Within HSE06 on r2SCAN geometries, an O atom (bonded to 1 In and 2 Ga; 3.54 Å from the defect) at interstitial H (charge -1; as a hydroxyl; nearest metals Ga at 2.4 Å, Zn at 2.8 Å, In at 2.9 Å, Ga at 3.0 Å and Ga at 3.2 Å) in amorphous InGaZnO4 of low density (5.24 g/cm³) (remark: such values missed their lab check; a learned potential made the glass; it may ionize in a larger cell; metals trap two of the electrons, and in HSE06 such forms are almost never as stable as charge +1; includes a lasting rearrangement of the glass) is found to have a ¹⁷O quadrupolar coupling constant C_Q of 5.64 MHz.